At the r2SCAN+SOC level, an arsenic dopant on a germanium site in Sc10Ge3Te3 (P31m) (1 in every 9 substituted) shows a N(E) within ~0.4 eV of EF of 0.750 states/eV per atom.

According to HISS, Ca substituting for Mg in MgRu2Al3 (P4/mmm) (1 in 9) (remark: doubtful) has a N(E) within ~0.4 eV of EF of 0.154 states/eV per atom.

At the DFT (PBEsol) level, a neutral N interstitial in Nb2VCN2 (P3m1) (48-atom cell) shows a N(E) within ~0.4 eV of EF of 0.414 states/eV per atom.

According to r2SCAN+rVV10, TiFe4Zn (F-43m) (remark: doubtful) has a N(E) within ~0.4 eV of EF of 0.764 states/eV per atom, a spin polarization near the Fermi level of -37.63 % and a maximum local spin moment of 2.272 Bohr magnetons.

At the r2SCAN meta-GGA level, a strontium dopant on an yttrium site in YNi2Zn3 (P6/mmm) (1 in every 6 substituted) shows a N(E) within ~0.4 eV of EF of 0.557 states/eV per atom.

According to DFT-LDA, a neutral vacancy on the copper sublattice (site 1 of 3) in PtPd4Cu3 (Pmma) (32-atom host supercell) has a N(E) within ~0.4 eV of EF of 0.992 states/eV per atom.

According to WC, TiMo7N8 (P-6m2) has a N(E) within ~0.4 eV of EF of 0.418 states/eV per atom.

At the AM05 level, Sn2Ge3 (C2/m) shows a N(E) within ~0.4 eV of EF of 0.117 states/eV per atom.

According to r2SCAN meta-GGA, a neutral Al vacancy in Ca2AlO4 (I4/mmm) (35-atom cell) has a N(E) within ~0.4 eV of EF of 0.657 states/eV per atom.

According to MS-B86bl, Au2AgAlTe4 (I-42m) has a N(E) within ~0.4 eV of EF of 0.525 states/eV per atom.

At the DFT (PBEsol) level, a sulfur dopant on a tellurium site in Sb3Te2Se2 (C2/m) (12.5% S doping) shows a N(E) within ~0.4 eV of EF of 0.371 states/eV per atom.

At the SG4 level, a sulfur dopant on a phosphorus site in TiPt5P (P4/mmm) (1 in every 4 substituted) shows a N(E) within ~0.4 eV of EF of 0.636 states/eV per atom.

According to mBEEF, Ru4SeCl9Br2 (Pmm2) (far pair) has a N(E) within ~0.4 eV of EF of 0.607 states/eV per atom.

At the HSE06 hybrid DFT level, a gold dopant on a nickel site in Zr5NiSb3 (P63/mcm) (1 in every 4 substituted) shows a N(E) within ~0.4 eV of EF of 0.477 states/eV per atom.

At the HSE06 hybrid DFT level, a neutral vacancy on the aluminum sublattice (10-fold site) in AgGa4Al3 (P-1) (32-atom host supercell) shows a N(E) within ~0.4 eV of EF of 0.329 states/eV per atom.

At the HISS level, La8P3NTe4 (R-3m) shows a N(E) within ~0.4 eV of EF of 0.313 states/eV per atom.